{"compound": "non-polar orthorhombic (Pbcn) HfO2 with S on 6.25% of the anion sites", "system": "stress-free, Hf32O60S4 cell", "method": "r²SCAN+rVV10", "remark": "not checked against measurements", "energy above the polar orthorhombic phase (Pca2_1) [meV per formula unit]": 10.1}
{"compound": "amorphous In-Ga-Zn oxide (In:Ga:Zn = 1:4:1)", "system": "11 non-hydroxyl O atoms (those within 4 Å of the defect) at interstitial H (charge +1; as a hydroxyl; nearest metals Zn at 2.4 Å, In at 2.7 Å, In at 2.8 Å, Zn at 2.9 Å and Ga at 3.2 Å)", "method": "r²SCAN", "remark": "not checked against measurements; a learned potential made the glass; without the cell's charged background, about 0.2 eV higher per unit of positive charge", "mean O 1s binding energy shift in the initial-state approximation, relative to the same atoms without the defect [eV]": 0.16}
{"compound": "wet hydrolysis step breaking the Si–C bond of Si(OH)3–CF3, a low-k film cluster model with or without prior plasma exposure", "system": "+3 explicit H2O, pure H2O, associative", "method": "B3LYP-D4/C-PCM", "remark": "this method missed its lab check", "G(top) − G(bottom) at 25 °C for the two points that set the ωB97M-V barrier [kJ mol⁻¹]": 97.1}
{"compound": "hexagonal lanthanum oxide", "space_group": "P-3m1", "system": "Hf–Hf complex (HfLa–HfLa), charge 0, on the O site with 4 La at 2.37 to 2.45 Å, atom: Hf with 6 O at 2.10 to 2.16 Å, part of the defect", "method": "r²SCAN ΔSCF", "remark": "such values missed their lab check, which had only other elements; the frozen core may make Hf's shifts 10 to 20% too large", "ΔE_B(Hf 4f) relative to Hf_La (q = +1) [eV]": -0.47, "initial-state contribution to the Hf 4f core-level shift relative to substitutional Hf on the La site in charge state +1 [eV]": -0.19, "Hf 4f XPS shift due to final-state effects (referenced to hafnium substituting for lanthanum in the +1 charge state) [eV]": -0.28}